Calculated properties

At the RPBE//rev-vdW-DF2 level, the reaction of adsorbed cyclo[CCCH2CHCHCHCH2CH] with adsorbed O to adsorbed cyclo[CCCH2CHCHCCH2CH] and OH on Rh(211) shows an activation barrier from the separately adsorbed reactants of 2.19 eV. At the optB88-vdW//r2SCAN+rVV10 level, a full inhibitor layer of butanethiol (bound by BuSH → C4H9S* + ½ H2) on clean Co(0001) (1.47 nm² cell, 6.1 molecules per nm²) (remark: r2SCAN+rVV10 missed its lab check on layers' densities and losses) shows a mean reaction energy per molecule of -1.91 eV and a reaction energy of putting back the most weakly held molecule of -2.15 eV. According to HSE06 on r2SCAN+rVV10 geometries, layered hexagonal (held flat) AlN with Mg on 25% of the cation sites and Ta on 12.5% of the cation sites (clamped to the wurtzite phase's (0001) plane at +2% biaxial strain, one quasi-random Al30Mg12Ta6N48 cell) (remark: not checked against measurements) has a highest filled level relative to the wurtzite film's (aligned at the anions) of 0.40 eV and a lowest empty level relative to the wurtzite film's (aligned at the anions) of -0.79 eV. According to r2SCAN ΔSCF, a Zn atom (neighbours O at 1.93, 1.96, 2.03 and 2.06 Å; nearest metal Zn at 2.97 Å; 2.26 Å from the defect) at an O vacancy (charge +2; the missing O was bonded to 1 In, 1 Ga and 1 Zn; nearest metals Zn at 2.3 Å, Ga at 2.7 Å, In at 3.0 Å, In at 3.1 Å and Ga at 3.4 Å) in amorphous In-Ga-Zn-O (In:Ga:Zn = 2:1:2) (remark: not checked against measurements; a learned potential made the glass; without the cell's charged background, about 0.2 eV higher per unit of positive charge) has a core-level Zn 2p binding-energy shift (relative to its element's mean in the defect-free film) of 0.13 eV.